Simulation summary

Mn5Sb(PO4)6 [P1] by r2SCAN+U shifted to the HSE06 gap → long-wavelength limit of the optical refractive index n∞ 1.76, electronic contribution to the dielectric constant 3.10, refractive index at 589 nm 1.82, birefringence in the long-wavelength limit 0.083, birefringence value (Δn) at λ = 589 nm 0.101, direct absorption edge (α = 1 μm⁻¹) 2.73 eV
CuMgScS3 [P21/m] by r2SCAN shifted to the HSE06 gap → long-wavelength limit of the optical refractive index n∞ 2.63, electronic contribution to the dielectric constant 6.93, refractive index at 589 nm 2.87, birefringence in the long-wavelength limit 0.119, birefringence value (Δn) at λ = 589 nm 0.224, direct absorption edge (α = 1 μm⁻¹) 2.51 eV
Pb3SnBr8 [R-3m] by r2SCAN shifted to the HSE06 gap with spin–orbit coupling → long-wavelength limit of the optical refractive index n∞ 2.26, electronic contribution to the dielectric constant 5.11, refractive index at 589 nm 2.41, birefringence in the long-wavelength limit 0.100, birefringence value (Δn) at λ = 589 nm 0.121, direct absorption edge (α = 1 μm⁻¹) 2.92 eV
RbCd3Br7 [C2/m] by r2SCAN+rVV10 shifted to the HSE06 gap → long-wavelength limit of the optical refractive index n∞ 1.97, electronic contribution to the dielectric constant 3.87, refractive index at 589 nm 2.03, birefringence in the long-wavelength limit 0.108, birefringence value (Δn) at λ = 589 nm 0.130, V-number 19
hexagonal potassium lutetium sulfide [P63/mmc] by r2SCAN+rVV10 shifted to the HSE06 gap → long-wavelength limit of the optical refractive index n∞ 2.17, electronic contribution to the dielectric constant 4.72, refractive index at 589 nm 2.26, birefringence in the long-wavelength limit 0.091, birefringence value (Δn) at λ = 589 nm 0.113, V-number 18
monoclinic C4H14O6P2Sn [P21/c] by r2SCAN+rVV10 shifted to the HSE06 gap → long-wavelength limit of the optical refractive index n∞ 1.61, electronic contribution to the dielectric constant 2.59, refractive index at 589 nm 1.62, birefringence in the long-wavelength limit 0.050, birefringence value (Δn) at λ = 589 nm 0.053, V-number 57
monoclinic BaAuScS3 [P21/m] by r2SCAN shifted to the HSE06 gap → long-wavelength limit of the optical refractive index n∞ 2.67, electronic contribution to the dielectric constant 7.15, refractive index at 589 nm 2.92, birefringence in the long-wavelength limit 0.070, birefringence value (Δn) at λ = 589 nm 0.106, direct absorption edge (α = 1 μm⁻¹) 0.86 eV
monoclinic Sr2Co(SeO3)2Cl2 [P21/c] by r2SCAN+U shifted to the HSE06 gap → long-wavelength limit of the optical refractive index n∞ 1.83, electronic contribution to the dielectric constant 3.37, refractive index at 589 nm 1.86, birefringence in the long-wavelength limit 0.080, birefringence value (Δn) at λ = 589 nm 0.085, V-number 42
monoclinic Sr2PtHfO6 [P21/c] by r2SCAN shifted to the HSE06 gap → long-wavelength limit of the optical refractive index n∞ 2.15, electronic contribution to the dielectric constant 4.61, refractive index at 589 nm 2.21, birefringence in the long-wavelength limit 0.009, birefringence value (Δn) at λ = 589 nm 0.009, V-number 26
cubic LiCaRhH6 [F-43m] by r2SCAN shifted to the HSE06 gap → long-wavelength limit of the optical refractive index n∞ 2.01, electronic contribution to the dielectric constant 4.05, refractive index at 589 nm 2.07, V-number 27, direct absorption edge (α = 1 μm⁻¹) 5.16 eV, theoretical blueshift of the absorption onset from the bandgap 1.09 eV
monoclinic RbGeP [Cm] by r2SCAN+rVV10 shifted to the HSE06 gap → long-wavelength limit of the optical refractive index n∞ 2.22, electronic contribution to the dielectric constant 4.93, refractive index at 589 nm 2.42, birefringence in the long-wavelength limit 0.200, birefringence value (Δn) at λ = 589 nm 0.353, direct absorption edge (α = 1 μm⁻¹) 2.71 eV
monoclinic MnBO3 [C2/c] by r2SCAN+U shifted to the HSE06 gap → long-wavelength limit of the optical refractive index n∞ 2.12, electronic contribution to the dielectric constant 4.49, refractive index at 589 nm 2.36, birefringence in the long-wavelength limit 0.327, birefringence value (Δn) at λ = 589 nm 0.498, direct absorption edge (α = 1 μm⁻¹) 2.14 eV
triclinic NaPbP3O9 [P-1] by r2SCAN shifted to the HSE06 gap → long-wavelength limit of the optical refractive index n∞ 1.69, electronic contribution to the dielectric constant 2.85, refractive index at 589 nm 1.71, birefringence in the long-wavelength limit 0.037, birefringence value (Δn) at λ = 589 nm 0.039, V-number 51
BaSiAs2 [I-42d] by r2SCAN+rVV10 shifted to the HSE06 gap → long-wavelength limit of the optical refractive index n∞ 3.15, electronic contribution to the dielectric constant 9.93, refractive index at 589 nm 3.76, birefringence in the long-wavelength limit 0.377, birefringence value (Δn) at λ = 589 nm 0.461, direct absorption edge (α = 1 μm⁻¹) 2.07 eV
monoclinic bismuth chromite [P21/c] by r2SCAN+U shifted to the HSE06 gap → long-wavelength limit of the optical refractive index n∞ 2.43, electronic contribution to the dielectric constant 5.89, refractive index at 589 nm 2.55, birefringence in the long-wavelength limit 0.061, birefringence value (Δn) at λ = 589 nm 0.079, V-number 15
Cs3Rb3MnCl8 [R-3m] by r2SCAN+U+rVV10 shifted to the HSE06 gap → long-wavelength limit of the optical refractive index n∞ 1.56, electronic contribution to the dielectric constant 2.43, refractive index at 589 nm 1.58, birefringence in the long-wavelength limit 0.006, birefringence value (Δn) at λ = 589 nm 0.006, V-number 46